BaPtTeO6 (P312, #149) | r2SCAN meta-GGA | bulk modulus B 103 GPa
Cd3HgSeS3 (P1, #1) | Stillinger-Weber (force field) | bulk modulus B 60 GPa
Fe2Pd5 (C2/c, #15) | MACE-MPA-0 (machine-learned potential) | bulk modulus B 157 GPa
Cu2TeSe6 (P-31m), on the lattice of Pd2TeSe6 | DFT (PBEsol) | bulk modulus B 65 GPa
ZnIrF6 (P-31c, #163) | r2SCAN meta-GGA | bulk modulus B 48 GPa
La2YIn3Se6 (C2/m, #12) | r2SCAN meta-GGA | bulk modulus B 38 GPa
Mn2Ir4TlAl (P4/mmm, #123) | rVV10 (remark: not the ground state) | bulk modulus B 189 GPa
W2IrRh3Al2 (Cmcm, #63) | PET-OMAD-S (machine-learned potential) | bulk modulus B 247 GPa
CaLaGaPb (Amm2, #38) | r2SCAN meta-GGA | bulk modulus B 48 GPa
FeIr3Ni2 (Cmmm) | SevenNet-0 (machine-learned potential) | bulk modulus B 304 GPa
FePd3Ni12 (P4/mmm) | EAM (force field) | bulk modulus B 158 GPa
CdSn4Se5 (R-3m, #166) | PET-OMat-S (machine-learned potential) | bulk modulus B 49 GPa